Calculated properties

With HSE, we obtain for rhombohedral Pd3Te2 (R32) a DOS near EF (about ±0.2 eV) of 0.286 states/eV per atom.
With GGA-PBEsol, we obtain for the (101) surface of Cr2CoB2 (P4/mbm) (6.5 Å film) (remark: doubtful) a DOS near EF (about ±0.2 eV) of 1.020 states/eV per atom, a spin polarization near the Fermi level of 12.91 % and a maximum local spin moment of 1.963 Bohr magnetons.